According to MACE-MPA-0 (machine-learned potential), CaGeO2S in P4mm has a shear modulus (Hill average) of 56.08 GPa, a Young's modulus (Hill average) of 140.0 GPa, an elastic constant C11 of 163.0 GPa, an elastic constant C12 of 69.32 GPa, an elastic constant C13 of 48.92 GPa and an elastic constant C33 of 173.5 GPa.
According to SevenNet-l3i5 (machine-learned potential), Pt6NbTa2Mg3 in Cmmm has a shear modulus (Hill average) of 39.67 GPa, a Young's modulus (Hill average) of 107.4 GPa, a highest zone-centre vibration of the computed cell of 298.3 cm⁻¹, an energy of mixing from MgTaPt2 and MgNbPt2 in the P4/mmm structure of -1.802 meV/atom, a Poisson's ratio (Hill average) of 0.354 and a longitudinal speed of sound in a polycrystal of 3.528 km/s.
According to PET-MAD-S 1.6 (machine-learned potential), Al2CuV in P4/mmm has a shear modulus (Hill average) of 93.65 GPa, a Young's modulus (Hill average) of 228.1 GPa, an elastic constant C11 of 232.5 GPa, an elastic constant C12 of 78.93 GPa, an elastic constant C13 of 88.89 GPa and an elastic constant C33 of 233.6 GPa.
At the Stillinger-Weber (force field) level, Hg3ZnTeSe3 in Cm shows a shear modulus (Hill average) of 20.41 GPa, a Young's modulus (Hill average) of 54.37 GPa, a Poisson's ratio (Hill average) of 0.332, a longitudinal speed of sound in a polycrystal of 3.261 km/s, a transverse speed of sound in a polycrystal of 1.635 km/s and an elastic Debye temperature of 179.7 K.
At the PET-OMat-S (machine-learned potential) level, PbSn2Ni3 in R32 shows a shear modulus (Hill average) of 34.38 GPa, a Young's modulus (Hill average) of 92.50 GPa, an elastic constant C11 of 130.4 GPa, an elastic constant C12 of 93.11 GPa, an elastic constant C13 of 74.17 GPa and an elastic constant C33 of 153.6 GPa.
According to GGA-PBEsol, Ba2Cu2HfSeS4 in C2/m has a shear modulus (Hill average) of 30.36 GPa, a Young's modulus (Hill average) of 77.52 GPa, a highest zone-centre vibration of the computed cell of 321.6 cm⁻¹, an energy of mixing from Ba2Cu2HfS5 and Ba2Cu2HfSe5 in the C2/m structure of 12.08 meV/atom, a Poisson's ratio (Hill average) of 0.277 and a longitudinal speed of sound in a polycrystal of 4.070 km/s.
According to HSE, Cu2Ca2AsSb in P-6m2 has a shear modulus (Hill average) of 40.85 GPa, a Young's modulus (Hill average) of 99.70 GPa, an elastic constant C11 of 150.6 GPa, an elastic constant C12 of 46.22 GPa, an elastic constant C13 of 25.42 GPa and an elastic constant C33 of 76.10 GPa.
At the PET-OMat-S (machine-learned potential) level, Rh3Ta4 in P6/mmm shows a shear modulus (Hill average) of 109.0 GPa, a Young's modulus (Hill average) of 281.1 GPa, an elastic constant C11 of 421.2 GPa, an elastic constant C12 of 149.0 GPa, an elastic constant C13 of 87.23 GPa and an elastic constant C33 of 507.8 GPa.
At the PET-MAD-S 1.6 (machine-learned potential) level, Cu4Si in Cmmm shows a shear modulus (Hill average) of 33.32 GPa, a Young's modulus (Hill average) of 91.81 GPa, a Poisson's ratio (Hill average) of 0.378, a longitudinal speed of sound in a polycrystal of 4.814 km/s, a transverse speed of sound in a polycrystal of 2.135 km/s and an elastic Debye temperature of 306.5 K.
According to EAM (force field), Co4WTa in Cmmm (remark: doubtful: it relaxed to a cell whose proportions differ from the given one's by over 8%) has a shear modulus (Hill average) of 48.81 GPa, a Young's modulus (Hill average) of 134.8 GPa, a Poisson's ratio (Hill average) of 0.381, a longitudinal speed of sound in a polycrystal of 4.440 km/s, a transverse speed of sound in a polycrystal of 1.947 km/s and an elastic Debye temperature of 279.0 K.
According to PET-OMAD-S (machine-learned potential), CdCaCs2Sb2 in P-4m2 has a shear modulus (Hill average) of 9.85 GPa, a Young's modulus (Hill average) of 25.06 GPa, an elastic constant C11 of 36.40 GPa, an elastic constant C12 of 9.01 GPa, an elastic constant C13 of 12.31 GPa and an elastic constant C33 of 26.12 GPa.
At the GGA-PBEsol level, Zn2GeSiAs4 in I-42m shows a shear modulus (Hill average) of 39.56 GPa, a Young's modulus (Hill average) of 100.2 GPa, an elastic constant C11 of 106.5 GPa, an elastic constant C12 of 52.57 GPa, an elastic constant C13 of 53.27 GPa and an elastic constant C33 of 111.1 GPa.